Calculated properties

2×1-reconstructed Ge(100) slab with both atoms of every dimer singly H-terminated, surface Ge atom (bonded to H and 2 Ge, and to In of the adsorbate; 0.2 Å above the adsorbate-free surface's top heavy atom) beside reacted InMe3 (split into C2H6In (on Ge) and CH3 (on Ge)), coverage 0.78 per nm² by r2SCAN ΔSCF on r2SCAN+rVV10 geometries (remark: its lab check passed, but had no case like this; a 3p hole stands in for the 3d one; other products may be lower) -> EB(Ge 3d5/2) (adsorbate-free surface E_vac = 0, calibrated to one experimental line) 33.58 eV, Ge 3d5/2 core-level shift with respect to the substrate line -0.07 eV, Ge 3d5/2 XPS shift due to initial-state effects, measured from the substrate's own peak -0.32 eV, relaxation contribution to the Ge 3d5/2 chemical shift with respect to the substrate peak 0.25 eV